Computed values

beta-gallium sesquioxide (No. 12), Ga vacancy adjacent to Ga-site Ca (V_{Ga}–Ca_{Ga}), Ga sites: CN = 4 to O, d_avg = 1.84 Å, and CN = 6 to O, d_avg = 2.00 Å, M = 1 μB (q = -1), 0 μB (q = -2)
functional: r²SCAN
remark: one charge is never the lowest (negative U); such energies were too low in their lab check
optical ionization energy (vertical) for electron detrapping from charge -2: 2.49 eV

amorphous In-Ga-Zn-O (In:Ga:Zn = 1:2:1), In atom (bonded to 5 O and 1 H; to 6 O without the defect; 1.98 Å from the defect) at an O vacancy holding one H (charge -1; as H on metal; the missing O was bonded to 2 In, 1 Ga and 1 Zn; nearest metals Zn at 1.9 Å, In at 2.3 Å, In at 2.3 Å, Ga at 2.5 Å and In at 3.4 Å)
functional: r²SCAN
remark: not checked against measurements; a learned potential made the glass; it may ionize in a larger cell; metals trap two of the electrons, and in HSE06 such forms are almost never as stable as charge +1; without the cell's charged background, about 0.2 eV higher per unit of positive charge; with the core hole its sign may differ
ΔE_B(In 1s, initial state) with respect to the pristine-film In average: -0.19 eV
initial-state In 1s core-level binding energy shift relative to the same atom in the defect-free structure: 0.09 eV

alpha-aluminum(III) oxide (No. 167), Al-site Zr adjacent to Al-site Ca (Zr_{Al}–Ca_{Al}), charge +1, spin 1/2, about C1 symmetry, nucleus: Zr with 6 O at 2.01 to 2.09 Å, part of the defect, 5.37 Å from the atom with the most spin
functional: HSE
remark: the isotropic part is numerically unsure by about 3 MHz; the isotropic part lacks core polarization
a_iso(⁹¹Zr): 0.08 MHz

monoclinic hafnium(IV) oxide, Hf-site Sn adjacent to Hf-site La (Sn_{Hf}–La_{Hf}), minimum-energy configuration at every charge state
functional: DD-r2SCAN
remark: the pair may not be bound; not checked against measurements
P_min (q = -3, E_F at VBM), lowest principal value of the elastic dipole tensor P_ij (P > 0 for expansion): 35.8 eV
intermediate principal value of the elastic dipole tensor (positive = expansive) for charge state -3, Fermi level at the VBM: 43.9 eV
largest elastic dipole eigenvalue at charge -3, Fermi energy at the valence-band maximum (positive if the lattice expands): 51.2 eV

the reaction Sc(Me-amd)Cp2* → ScCp2* + Me-amd* on Al/Sc-terminated Al3Sc(111) precovered with 2.0 (Cp) per nm², 2.03 nm² cell, Me-amd: N,N'-dimethylacetamidinate
functional: harmonic transition-state theory on RPBE//rev-vdW-DF2
remark: the barrier may be too high, as the path starts above the reactants' lowest state; the layer rearranges into a higher form than its reference, and a lower one may exist; DFT didn't follow the whole path; may be too fast, as any rise to the separated fragments isn't counted
log10 of the reactive sticking coefficient at 300 °C, neglecting site blocking by the layer: -42.7

amorphous Ga-Zn mixed oxide with a molar Ga-to-Zn ratio of 2:1, O atom (neighbours Ga at 1.90 Å (which has 4 O), Ga at 1.90 Å (4 O), Ga at 2.01 Å (5 O), Zn at 2.22 Å (5 O); 2.72 Å from the defect) at an O vacancy (charge +2; the missing O was bonded to 2 Ga and 1 Zn; nearest metals Zn at 2.4 Å, Ga at 2.5 Å, Ga at 2.8 Å, Ga at 2.9 Å and Zn at 3.3 Å), broadening width 1 eV, energies corrected to reproduce the experimental peak in ZnO
functional: LAK with a full core hole on r2SCAN geometries
remark: not checked against measurements; a learned potential made the glass
O K-edge XANES peak height (absolute cross section, peak 1 of 4): 1.07 Mb
absolute height of the 2nd of 4 peaks in the oxygen K-edge absorption spectrum: 0.90 Mb
O K-edge XANES peak cross-section (peak 3 of 4): 0.88 Mb
σ_peak (O K-edge, peak 4 of 4): 0.52 Mb

α-quartz silicon(IV) oxide, O vacancy adjacent to O-site S (V_{O}–S_{O}), charge +1, spin 1/2, about C1 symmetry, nucleus: O with 2 Si at 1.61 to 1.63 Å, 1.63 Å from the atom with the most spin
functional: r2SCAN on HSE06 geometries
remark: this charge is never the stable one
¹⁷O nuclear quadrupole coupling e²Qq/h: -4.59 MHz
Voronoi spin population of the atom: 0.068 electrons

amorphous In-Zn mixed oxide with a molar In-to-Zn ratio of 1:3, O atom (bonded to 2 In and 2 Zn at 1.91 to 2.22 Å), quenched structure 7, no defects
functional: LAK on r2SCAN geometries
remark: such values missed their lab check; a learned potential made the glass
C_Q(¹⁷O): 3.71 MHz